Sr2GdOsO6 [C2/m]; DFT-r2SCAN; magnetization M 0.0 μB/atom
Ra3SiO [Pnma]; DFT-HSE06; calculated smallest direct gap 0.74 eV
Ta2WC3 [Pnma]; DFT-r2SCAN; magnetization M 0.0 μB/atom
HfSn [P213]; DFT-r2SCAN; magnetization M 0.0 μB/atom
Lu7AgGe4O20 [P-1]; DFT-r2SCAN; magnetization M 0.0 μB/atom
BaNd5Te8 [I-4]; r2SCAN+rVV10; formation enthalpy -1.8 eV/atom
GeSe [Pnnm]; r2SCAN+D4; density ρ 5.20 g cm⁻³; E_compound − E_competing phases 9 meV atom⁻¹ [measured: GeSe (orthorhombic, Pnma): density 5.52 g/cm³]
Na5CuP2 [P63/mmc]; DFT-r2SCAN; cell volume per atom 22 Å^3/atom
NaSr4GdYAl(BO3)6 [P1]; DFT-r2SCAN; E_compound − E_competing phases 16 meV atom⁻¹
CoNi9 [P21]; DFT-r2SCAN; maximum magnetic moment on an individual atom 2.08 μB; saturation magnetisation μ_0M_s 0.93 T; absolute value of the spin polarization at EF 74 %; ferromagnetic stabilization energy relative to the lowest competing magnetic order 25 meV per magnetic atom [measured: Co0.1Ni0.9 (alloy, fcc, Fm-3m): saturation moment per atom 0.712 μB (298 K)]
As2Te2S [R-3m]; DFT-HSE06; calculated smallest direct gap 0.96 eV; calculated fundamental gap including spin–orbit effects 0.71 eV
Bi30MoSbSe40S8 [P1]; r2SCAN+rVV10; rigidity modulus 15 GPa; elastic modulus (E) 39 GPa